monoclinic Cs₂SnBrCl₂I₃ [Cm] | PBE | mean distance from Cl to its nearest neighbour: 2.497 Å | mean distance from Br to its nearest neighbour: 2.680 Å